First-principles data

| compound | symmetry | case | method | remark | result | observed |
|---|---|---|---|---|---|---|
| N<sub>3</sub>NbTa<sub>2</sub> | R32, no. 155 | ε<sub>biax</sub> = +1.6% in the (10-10) plane | r2SCAN | - | cell volume per atom 11.1 Å3/atom | - |
| lanthanum yttrium oxide (LaYO<sub>3</sub>) | P3m1, no. 156 | ε<sub>biax</sub> = +0.75% in the (10-10) plane | HSE06@PBE | - | computed band gap 5.86 eV | - |
| ZrW4Ti3Si8 | Pm | -0.75% uniaxial strain along [100] | LDA | - | electronic density of states near the Fermi level (within about 0.4 eV) 0.612 states/eV per atom; maximum local spin moment 0.002 μ_B | - |
| lithium tantalate (LiTaO<sub>3</sub>) | R-3c, no. 167 | - | HSE06@PBE | - | computed minimum direct energy gap 5.218 eV | LiTaO3 (R3c): smallest direct gap 4.9 eV (298 K) |
| MoO<sub>6</sub>W | - | atomically thin sheet | SevenNet-0 (machine-learned potential) | without LO-TO splitting | highest phonon wavenumber at q = 0 (without LO–TO splitting) 1007 cm-1 | - |
| AlAs<sub>2</sub>In<sub>2</sub>Sb | I-4m2, no. 119 | ε<sub>biax</sub> = -3% in the (001) plane | PET-OMat-S (machine-learned potential) | - | lowest ω<sub>opt</sub>(Γ) (< 0 if imaginary) 38.87 cm-1 | - |
| tungsten diselenide (WSe<sub>2</sub>) | - | atomically thin sheet, +1% in-plane biaxial strain | PBEsol | - | valence band maximum below the vacuum level 5.16 eV | - |
| ZrTi2N3 | P-3m1 | at 2.5 GPa | PET-OMat-S (machine-learned potential) | - | lowest ω<sub>opt</sub>(Γ) (< 0 if imaginary) 148.2 cm-1 | - |